When GaScCu2O4 (P-31m) is calculated with PBEsol (remark: doubtful: it includes the strain energy of another functional's geometry), the energy per atom referenced to the P-3m1 atomic arrangement is 5.202 meV/atom.